Calculated properties

Crystal; Symmetry; System; Theory; Remark; Result; observed
rhombohedral Al2Ga2ScN5; R3m; (0001)-plane biaxial strain: -1%; HSE12; without LO-TO splitting; highest optical phonon frequency at Γ 837 cm-1; -
orthorhombic In2Co3Ge; Cmmm; -; r²SCAN; without LO-TO splitting; highest optical phonon frequency at Γ 291 cm-1; -
tetragonal Ga5P2AsSb2; I-4m2; -; GGA-PBEsol; -; formation energy -0.22 eV/atom; -
wurtzite ZnO; P63mc; uniaxial strain ∥ [1-100]: +1%; HSE; -; calculated direct band gap 2.342 eV; unstrained ZnO (P63mc): band gap = 3.2 eV (300 K)
orthorhombic SnIn; Pmmn; -; HSE; -; average DOS within approximately ±0.2 eV of the Fermi level 0.423 states/eV per atom; -
YZn2Ga2; I4/mmm; -; MACE-MPA-0 (machine-learned potential); -; formation energy -0.43 eV/atom; -
orthorhombic Rh2MgCa2; Immm; -; GGA-PBEsol; -; θ_D^el 297.9 K; -
triclinic AlAgGeSe3S; P1; -; r2SCAN+D3(BJ); -; effective mass of electrons 0.24 m0; -
BeZnCd2Se4; P-42m; -; HSE; doubtful: it includes the strain energy of another functional's geometry; excess enthalpy over a mechanical mixture of P-43m BeZn3Se4 and P-43m BeCd3Se4 11.83 meV/atom; -
orthorhombic SnPSe; Immm; -; r²SCAN; without LO-TO splitting; highest optical phonon frequency at Γ 741 cm-1; -
monoclinic CdZnMg4S6; C2/m; 5 GPa; DD-RSH-CAM; -; calculated electronic band gap 3.27 eV; -
Ti2N; P-3m1; +3.6% shear strain between [11-20] and [1-100]; GFN1-xTB (tight binding); -; lowest zone-center optical phonon frequency (negative if imaginary) 171.8 cm-1; -
PtPd; P-6m2; -; r²SCAN; -; "bulk resistivity × MFP, basal plane 4.023 10⁻¹⁶ Ω m²; ρ_0λ along c 10.96 10⁻¹⁶ Ω m²"; -
hexagonal GaPtTi; P63/mmc; -; HSE; -; cell volume per atom 15.1 Å³/atom; -
L21 Ni2MnSb; -; -; HSE; -; total magnetic moment per atom 1.14 Bohr magnetons per atom; saturation moment per atom = 0.825 μB
1T-NbS2; P-3m1; -; LDA; -; average DOS within approximately ±0.4 eV of the Fermi level 0.540 states/eV per atom; -